Simulation summary

Calculations on an O atom (bonded to 4 Zn; 3.80 Å from the defect) at interstitial H (charge +1; as a hydroxyl; nearest metals Zn at 2.3 Å, Zn at 2.4 Å, Zn at 2.5 Å, Zn at 2.7 Å and Zn at 2.7 Å) in amorphous Ga-Zn mixed oxide with a molar Ga-to-Zn ratio of 1:5 with r²SCAN (remark: such values missed their lab check; a learned potential made the glass; includes a lasting rearrangement of the glass) yield a quadrupole coupling C_Q of ¹⁷O of 2.21 MHz and a field-gradient asymmetry η of 0.61.

With LAK on r2SCAN geometries, we obtain for an O atom (bonded to 1 In and 2 Ga; 3.95 Å from the defect) at an O vacancy holding two H (charge +2; as one H on metal and a hydroxyl; the missing O was bonded to 1 In and 2 Ga; nearest metals Ga at 1.8 Å, Ga at 1.9 Å, In at 2.4 Å, Ga at 3.4 Å and In at 3.8 Å) in amorphous In-Ga mixed oxide with a molar In-to-Ga ratio of 1:1 (remark: such values missed their lab check; a learned potential made the glass) a quadrupole coupling C_Q of ¹⁷O of 5.71 MHz.

Calculations on the reaction SiCl3I* → SiCl2I* + Cl* on Si-terminated hexagonal MoSi2(10-11) with harmonic transition-state theory on RPBE//rev-vdW-DF2 (remark: the surface itself rearranges) yield a log10 of the backward rate constant in s⁻¹ (300 °C, per site at unit coverages) of -1.3 and a log10 of the reaction probability per collision from the gas (300 °C) of -17.7.

Calculations on oxygen vacancy near the a-HfO2/a-InGaZnO4 interface (5.7 Å into the amorphous HfO2 from interface 1, at a site bonded to 3 Hf) with TASK (remark: one site in one model; shallow levels aren't counted; a lower structure may be missing) yield a stable charge across the gap of amorphous InGaZnO4 of 2 e.